Computed values

RPBE predicts that the aluminum nitride AlN (lattice fixed to that of GaN) has a calculated Eg of 3.59 eV. In experiments on unstrained AlN (wurtzite, P63mc), the band gap is 6.2 eV (298 K).

PBE+D3 predicts that a sheet of bismuth sulfide Bi2S3 (uniaxial strain of +3% parallel to the shortest primitive vector) has a calculated Eg of 0.93 eV.